We ran r2SCAN on the (100) surface of LiLuHf4Zr15O39 (space group P1) and found that its specific surface energy is 1.3 J/m².

When MgRhSb(110) surface (space group F-43m, No. 216) is calculated with r²SCAN+rVV10, the specific surface energy is 1.2 J/m².

When the (21-30) surface of Nb2WC3 (space group P-62m) is calculated with r2SCAN, the specific surface energy is 2.8 J/m².

We ran r2SCAN on the (021) surface of Ta3GaSi5 (space group C2) and found that its specific surface energy is 2.2 J/m².

When ordered Sb2Te0.5Se2.5(001) surface (space group P2_1/c, No. 14) is calculated with r²SCAN+rVV10, the specific surface energy is 0.2 J/m².

We ran r2SCAN on the (010) surface of CuAl2PN4 (space group Pmc21) (remark: may be polar) and found that its specific surface energy is 2.4 J/m².

We ran r2SCAN on Y3Sb5O12(111) surface (space group I-43m, No. 217) and found that its specific surface energy is 0.8 J/m².

We ran r2SCAN on Sc4Zr15N20(0001) surface (space group R-3m, No. 166) and found that its specific surface energy is 0.3 J/m².

We ran r2SCAN on the (103) surface of VMo7 (space group P4/mmm) and found that its specific surface energy is 3.4 J/m².

We ran r²SCAN+rVV10 on LiSrAs(210) surface (space group Pnma, No. 62) and found that its specific surface energy is 0.8 J/m².

We ran r2SCAN on Zn15PdTe15(010) surface (space group Pmm2, No. 25) and found that its specific surface energy is 0.3 J/m².

When KCuTeO5(011) surface (space group P2_1/m, No. 11) is calculated with r²SCAN+rVV10 (remark: may be polar), the specific surface energy is 0.7 J/m².

When La16TbIr15O48(001) surface (space group P1, No. 1) is calculated with r2SCAN (remark: perhaps lowered by a distortion), the specific surface energy is 1.4 J/m².

When Cu2NiSi(310) surface (space group Cmce, No. 64) (non-spin-polarized) is calculated with r2SCAN (remark: perhaps lowered by a distortion), the specific surface energy is 1.5 J/m².

We ran r2SCAN on YCo3B2(10-11) surface (space group P6/mmm, No. 191) and found that its specific surface energy is 2.3 J/m².

We ran r2SCAN on ordered Hf0.75Zr0.25O2(11-1) surface (space group P1, No. 1) and found that its specific surface energy is 1.4 J/m².